Simulation summary

| Formula | Case | Functional | Remark | Result |
|---|---|---|---|---|
| reduced-density amorphous InGaZnO₄ (ρ = 5.24 g cm⁻³) | Zn atom (bonded to 4 O; 2.58 Å from the defect) at interstitial H (charge +1; as a hydroxyl; nearest metals Ga at 2.3 Å, Zn at 2.6 Å, In at 2.6 Å, Zn at 3.1 Å and Zn at 3.4 Å) | HSE06 on r2SCAN geometries | such values missed their lab check; a learned potential made the glass | zinc-67 quadrupolar coupling C_Q 32.1 MHz |
| amorphous Ga-Zn mixed oxide with a molar Ga-to-Zn ratio of 1:2 | Zn atom (bonded to 4 O; 2.79 Å from the defect) at interstitial H (charge -1; as H on metal; nearest metals Zn at 1.6 Å, Zn at 1.6 Å, Zn at 2.6 Å, Zn at 2.8 Å and Zn at 3.5 Å) | LAK on r2SCAN geometries | such values missed their lab check; a learned potential made the glass; usually not the lowest form at this charge; includes a lasting rearrangement of the glass | zinc-67 quadrupolar coupling C_Q 28.8 MHz |
| amorphous indium gallium zinc oxide with an atomic ratio of In:Ga:Zn = 2:1:1 | Zn atom (bonded to 4 O at 1.92 to 2.12 Å), no defects, quench #5 | r2SCAN with semicore states | such values missed their lab check; a learned potential made the glass | zinc-67 quadrupolar coupling C_Q -18.2 MHz |
| amorphous indium gallium zinc oxide with an atomic ratio of In:Ga:Zn = 1:3:6 | Zn atom (bonded to 4 O at 1.97 to 2.17 Å), no defects, quench #2 | HSE06 on r2SCAN geometries | such values missed their lab check; a learned potential made the glass | zinc-67 quadrupolar coupling C_Q -26.1 MHz |
| amorphous Ga-Zn mixed oxide with a molar Ga-to-Zn ratio of 1:5 | Zn atom (bonded to 4 O at 1.93 to 2.06 Å) (the lower in coupling of 2 such), no defects, quench #1 | r2SCAN with semicore states | such values missed their lab check; a learned potential made the glass | zinc-67 quadrupolar coupling C_Q -15.7 MHz |
| amorphous indium gallium zinc oxide with an atomic ratio of In:Ga:Zn = 5:1:3 | Zn atom (bonded to 4 O; 3.30 Å from the defect) at an O vacancy (charge +2; the missing O was bonded to 2 In and 2 Zn; nearest metals Zn at 2.3 Å, In at 2.6 Å, Zn at 2.8 Å, In at 2.8 Å and Ga at 3.1 Å) | HSE06 on r2SCAN geometries | such values missed their lab check; a learned potential made the glass; includes a lasting rearrangement of the glass | zinc-67 quadrupolar coupling C_Q -22.4 MHz |
| amorphous indium gallium zinc oxide with an atomic ratio of In:Ga:Zn = 2:3:1 | Zn atom (bonded to 4 O; 3.79 Å from the defect) at interstitial H (charge -1; as H on metal; nearest metals Ga at 1.5 Å, Ga at 1.9 Å, Ga at 3.1 Å, Ga at 3.6 Å and In at 3.8 Å) | LAK on r2SCAN geometries | such values missed their lab check; a learned potential made the glass; usually not the lowest form at this charge; includes a lasting rearrangement of the glass | zinc-67 quadrupolar coupling C_Q 12.3 MHz |
| amorphous In-Ga-Zn oxide (In:Ga:Zn = 2:1:3) | Zn atom (bonded to 5 O at 1.98 to 2.21 Å), defect-free, quenched sample 2 | r2SCAN with semicore states | such values missed their lab check; a learned potential made the glass | zinc-67 quadrupolar coupling C_Q 14.3 MHz |
| amorphous indium gallium zinc oxide with an atomic ratio of In:Ga:Zn = 4:2:3 | Zn atom (bonded to 4 O; 3.60 Å from the defect) at interstitial H (charge -1; as a hydroxyl; nearest metals Ga at 2.4 Å, Zn at 2.5 Å, Ga at 2.8 Å, Ga at 2.9 Å and In at 3.0 Å) | HSE06 on r2SCAN geometries | such values missed their lab check; a learned potential made the glass; it may ionize in a larger cell; metals trap two of the electrons, and in HSE06 such forms are almost never as stable as charge +1; includes a lasting rearrangement of the glass | zinc-67 quadrupolar coupling C_Q -13.9 MHz |
| amorphous In-Ga-Zn oxide (In:Ga:Zn = 1:1:4) | Zn atom (bonded to 4 O; 3.87 Å from the defect) at an O vacancy holding one H (charge +1; as H on metal; the missing O was bonded to 1 Ga and 2 Zn; nearest metals Ga at 1.7 Å, Zn at 1.9 Å, Zn at 2.9 Å, Ga at 3.4 Å and Zn at 3.4 Å) | LAK on r2SCAN geometries | such values missed their lab check; a learned potential made the glass | zinc-67 quadrupolar coupling C_Q -20.1 MHz |
| amorphous In-Zn oxide (In:Zn = 1:3) | Zn atom (bonded to 4 O; 2.48 Å from the defect) at interstitial H (charge -1; as H on metal; nearest metals Zn at 1.7 Å, Zn at 1.8 Å, Zn at 2.5 Å, Zn at 2.6 Å and Zn at 3.0 Å) | LAK on r2SCAN geometries | such values missed their lab check; a learned potential made the glass; usually not the lowest form at this charge; includes a lasting rearrangement of the glass | zinc-67 quadrupolar coupling C_Q 21.5 MHz |
| amorphous indium gallium zinc oxide with an atomic ratio of In:Ga:Zn = 1:1:2 | Zn atom (bonded to 4 O at 1.94 to 2.03 Å), no defects, quench #2 | LAK on r2SCAN geometries | such values missed their lab check; a learned potential made the glass | zinc-67 quadrupolar coupling C_Q 23.2 MHz |
| amorphous In-Ga-Zn oxide (In:Ga:Zn = 3:1:2) | Zn atom (neighbours O at 1.98, 2.00, 2.09 and 2.33 Å; H at 1.67 Å; nearest metal Ga at 2.99 Å; 1.67 Å from the defect) at an O vacancy holding one H (charge -1; as H on metal; the missing O was bonded to 2 In, 1 Ga and 1 Zn; nearest metals Ga at 1.9 Å, Zn at 1.9 Å, In at 2.1 Å, In at 2.3 Å and In at 3.7 Å) | HSE06 on r2SCAN geometries | such values missed their lab check; a learned potential made the glass; metals trap two of the electrons, and in HSE06 such forms are almost never as stable as charge +1 | zinc-67 quadrupolar coupling C_Q 20.5 MHz; asymmetry parameter η of the electric field gradient tensor 0.62 |
| amorphous In-Zn oxide (In:Zn = 1:1) | Zn atom (bonded to 4 O; 2.90 Å from the defect) at an O vacancy (charge +2; the missing O was bonded to 3 In; nearest metals In at 1.9 Å, In at 2.1 Å, In at 2.6 Å, Zn at 2.9 Å and Zn at 3.3 Å) | LAK on r2SCAN geometries | such values missed their lab check; a learned potential made the glass | zinc-67 quadrupolar coupling C_Q 22.5 MHz |
| amorphous indium gallium zinc oxide with an atomic ratio of In:Ga:Zn = 5:1:6 | Zn atom (bonded to 4 O; 3.93 Å from the defect) at an O vacancy (charge 0; the missing O was bonded to 1 In, 1 Ga and 1 Zn; nearest metals Ga at 1.5 Å, Zn at 1.7 Å, In at 2.4 Å, Zn at 3.2 Å and In at 3.7 Å) | DFT-r2SCAN | such values missed their lab check; a learned potential made the glass | zinc-67 quadrupolar coupling C_Q 34.5 MHz; asymmetry parameter η of the electric field gradient tensor 0.44 |
| amorphous indium gallium zinc oxide with an atomic ratio of In:Ga:Zn = 10:1:1 | Zn atom (neighbours O at 1.91, 1.93, 1.98 and 2.03 Å; nearest metal In at 3.05 Å; 2.22 Å from the defect) at interstitial H (charge +1; as a hydroxyl; nearest metals Zn at 2.2 Å, In at 2.6 Å, In at 2.7 Å, In at 2.8 Å and In at 2.9 Å) | HSE06 on r2SCAN geometries | such values missed their lab check; a learned potential made the glass; the sign means little, as η is near 1 | zinc-67 quadrupolar coupling C_Q -26.1 MHz; asymmetry parameter η of the electric field gradient tensor 0.91 |
| amorphous In-Zn mixed oxide with a molar In-to-Zn ratio of 1:5 | Zn atom (bonded to 4 O; 2.76 Å from the defect) at interstitial H (charge +1; as a hydroxyl; nearest metals Zn at 2.4 Å, Zn at 2.4 Å, Zn at 2.4 Å, Zn at 2.5 Å and Zn at 2.5 Å) | HSE06 on r2SCAN geometries | such values missed their lab check; a learned potential made the glass | zinc-67 quadrupolar coupling C_Q 27.4 MHz |
| amorphous indium gallium zinc oxide with an atomic ratio of In:Ga:Zn = 1:3:2 | Zn atom (bonded to 4 O; 2.79 Å from the defect) at interstitial H (charge +1; as a hydroxyl; nearest metals Zn at 2.5 Å, In at 2.7 Å, Zn at 2.8 Å, Ga at 3.0 Å and Zn at 3.0 Å) | DFT-r2SCAN | such values missed their lab check; a learned potential made the glass | zinc-67 quadrupolar coupling C_Q -22.1 MHz; asymmetry parameter η of the electric field gradient tensor 0.72 |